With r²SCAN, we obtain for Sc3CuZn3Si2 (P-62m, #189) a reflectance at 589 nm of 53.15 %, a refractive index at 589 nm of 4.176, an extinction coefficient at 589 nm of 2.977, a refractive index at 193 nm of 1.406 and an extinction coefficient at 193 nm of 2.430. Calculations on Pb2MgGeSe2S2 (C2, #5) with HSE (remark: doubtful: the cell and its end members may not have kept one structure) yield an energy of mixing from Pb2MgGeS4 and Pb2MgGeSe4 in the Pmm2 structure of 5.524 meV/atom. Calculations on the (100) facet of SrMg4 (I4/m, #87) (10.8 Å thick layer) with HISS yield a computed band gap of 0.0 eV. With HSE12, we obtain for the (100) facet of K2NiF4-type barium orthostannate (4.2 Å thick layer) a computed band gap of 4.0 eV. With PET-MAD-S 1.6 (machine-learned potential), we obtain for CaMg4Sn3 (P4/mmm) a shear modulus (Hill average) of 16.77 GPa, a Young's modulus (Hill average) of 44.41 GPa, an elastic constant C11 of 90.28 GPa, an elastic constant C12 of 9.69 GPa, an elastic constant C13 of 24.99 GPa and an elastic constant C33 of 79.60 GPa. With BLYP, we obtain for a Ga-for-Al substitution (GaAl) (site 2 of 2) in Ag3CuAl2 (P3m1, #156) (1/8 substitution) (remark: doubtful: it includes the strain energy of another functional's geometry) a substitution energy of 0.3 eV. Calculations on a neutral missing C atom (VC) in Ti3CS (Cmcm, #63) (relative to the pure elements, supercell of 30 atoms) with HSE (remark: doubtful: it includes the strain energy of another functional's geometry) yield a formation energy of 2.5 eV. Calculations on the (001) surface of BaIr4Ge6 (I-42m) (13.4 Å film) with GGA-PBEsol yield a work function of 4.1 eV. Calculations on Ni11SbGe4S16 (I-4m2, #119) with r²SCAN+SOC yield a density of states within about 0.4 eV of the Fermi level of 0.727 states/eV per atom. Calculations on a neutral missing Mo atom (VMo) in Mo2CrPtN (P4/mmm, #123) (supercell of 30 atoms) with GGA-PBEsol yield a density of states within about 0.4 eV of the Fermi level of 0.917 states/eV per atom, a spin polarisation near the Fermi level of -1.61 %, a net spin moment of the cell of 4.269 μB and a largest spin moment on one atom of 0.976 μB. Calculations on BaPdIn (C2/m, #12) with OFR2 yield a density of states within about 0.2 eV of the Fermi level of 0.669 states/eV per atom. Measurements on InP (F-43m) find a band gap of 1.3 eV (300 K). With revTPSS, we obtain for indium phosphide a computed widest gap near the Fermi level of 0.699 eV and a computed gap between filled and empty levels of 0.699 eV. Calculations on the (111) facet of ordered W0.5Mo0.5 (Fd-3m, #227) (3.6 Å thick layer) with r²SCAN yield a work function of 4.2 eV. Calculations on Pd3Sn (I4/mmm) with HSEsol yield a computed band gap of 0.0 eV. With SOGGA, we obtain for a neutral missing F atom (VF) in CsAgPbF6 (P312, #149) (supercell of 27 atoms) a net spin moment of the cell of 1 μB and a largest spin moment on one atom of 0.523 μB. With PET-MAD-S 1.6+D3(BJ) (machine-learned potential), we obtain for Mg2Al2S3Te2 (P-3m1, #164) an elastic constant C44 of 11.95 GPa and a Poisson's ratio (Hill average) of 0.265.